DFT results

crystal & functional & remark & result \\
\hline
amorphous Ge0.11Si0.19Sb0.08Te0.62 & r2SCAN meta-GGA & a learned potential made the glass & static k value 17.8 \\
amorphous Ge0.17As0.23Sb0.19Te0.41 & r2SCAN meta-GGA & a learned potential made the glass & static k value 32.8 \\
amorphous Y0.88Ta0.12O1.62 & r2SCAN meta-GGA & a learned potential made the glass & static k value 19.0 \\
amorphous hafnium silicon aluminum titanium oxide (Si/(Hf+Si+Al+Ti) = 0.24, Al/(Hf+Si+Al+Ti) = 0.11, Ti/(Hf+Si+Al+Ti) = 0.11) & r2SCAN meta-GGA & a learned potential made the glass & static k value 12.8 \\
amorphous zirconium hafnium oxynitride (Hf/(Zr+Hf) = 0.42, N/(N+O) = 0.42) & r2SCAN meta-GGA & a learned potential made the glass & static k value 27.3 \\
amorphous silicon zirconium oxynitride (Zr/(Si+Zr) = 0.09, N/(N+O) = 0.5) & r2SCAN meta-GGA & a learned potential made the glass & static k value 7.06 \\
amorphous Zn0.58Ge0.19In0.13Ga0.1O1.3 & r²SCAN+rVV10 & a learned potential made the glass & mass per unit volume 5.521 g/cm^3; Young's modulus (Y) 92.0 GPa; mean coordination of the cations 4.47; mean bond length 1.968 angstrom; energy of formation from the elements -1.69 eV per atom \\
amorphous Hf0.5La0.24Sr0.2Nb0.06O1.71 & r²SCAN+rVV10 & a learned potential made the glass & mass per unit volume 7.147 g/cm^3; Young's modulus (Y) 93.7 GPa; mean coordination of the cations 6.33; mean bond length 2.298 angstrom; energy of formation from the elements -3.61 eV per atom \\
amorphous Ge0.12Te0.44Se0.44 & r²SCAN+rVV10 & a learned potential made the glass & mass per unit volume 4.959 g/cm^3; Young's modulus (Y) 16.8 GPa; mean number of nearest neighbours 2.36; mean bond length 2.567 angstrom; energy of formation from the elements 0.000603 eV per atom \\
amorphous As21Ge21Se49S9 & r²SCAN+rVV10 & a learned potential made the glass & mass per unit volume 4.165 g/cm^3; Young's modulus (Y) 18.6 GPa; mean number of nearest neighbours 2.63; mean bond length 2.388 angstrom; energy of formation from the elements -0.139 eV per atom \\
amorphous Zr0.37Hf0.27Ti0.19La0.17O1.92 & r2SCAN meta-GGA & a learned potential made the glass & static k value 24.0 \\
amorphous Si24Ge15Sb10S51 & r²SCAN with HSE06's shift & a learned potential made the glass & optical constant n at 1550 nm 2.561 \\
amorphous Hf79La14Si7 oxide & r²SCAN+rVV10 & a learned potential made the glass & mass per unit volume 8.322 g/cm^3; Young's modulus (Y) 117 GPa; mean coordination of the cations 6.24; mean bond length 2.140 angstrom; energy of formation from the elements -3.68 eV per atom \\
amorphous C35H30Si21N14 at 2.375 g/cm³ & r²SCAN+rVV10 & a learned potential made the glass & Young's modulus (Y) 169 GPa; mean number of nearest neighbours 3.59; mean bond length 1.730 angstrom; energy of formation from the elements -0.151 eV per atom; mean normal stress (positive in compression) 3.4 GPa \\
amorphous Hf50Zr50 oxynitride with 25% N & r²SCAN with HSE06's shift & a learned potential made the glass & theoretical Tauc band gap 3.68 eV; optical constant n at 633 nm 2.353 \\
amorphous Si43N42H15 at 2.571 g/cm³ & r2SCAN meta-GGA & a learned potential made the glass & static k value 8.48 \\